First-principles data

transition-state theory on HSE06-D3(BJ)//r2SCAN+rVV10 run on amorphous Al2O3 with 7.2 OH per nm², reaction Mo(CO)6 → Mo(CO)5* + CO at a full inhibitor layer of (dimethylamino)trimethylsilane (bound by SiMe3(NMe2) + H* → SiC3H9* + C2H7N; 2.7 per nm²), 1.11 nm² cell, gas at 10 Pa (remark: not checked against measurements; from a constrained structure, not a true saddle; one patch of a glass that a learned potential made; the slab has a lower form; with estimated vibrations) finished: Arrhenius activation energy for reaction from the adsorbed state (250 °C) = 2.29 eV, log10 of the surface reaction rate constant relative to the adsorbed state, k in s⁻¹, T = 250 °C = -9.8, log10(k_rev/s⁻¹) at 250 °C = 12.4, base-10 logarithm of the reactive sticking coefficient, 250 °C = -20.5
transition-state theory on r2SCAN+rVV10 run on non-crystalline SiO2 with 4.1 surface OH groups per square nanometer, reaction O-H* + WF6 → O-WF5* + HF at a full inhibitor layer of bis(dimethylamino)dimethylsilane (bound by SiMe2(NMe2)2 + H* → SiC4H12N* + C2H7N; 2.1 per nm²), less one molecule per cell,, 1.45 nm² cell, gas at 10 Pa (remark: not checked against measurements; one patch of a glass that a learned potential made; the reference layer relaxed to a lower form; the slab has a lower form; with estimated vibrations) finished: Arrhenius activation energy for reaction from the adsorbed state (400 °C) = 0.78 eV, log10(A / s⁻¹) for the reaction from the adsorbed state at 400 °C = 11.2, log10 of the surface reaction rate constant relative to the adsorbed state, k in s⁻¹, T = 400 °C = 5.4, log10(k_rev/s⁻¹) at 400 °C = 11.0, base-10 logarithm of the reactive sticking coefficient, 400 °C = -7.8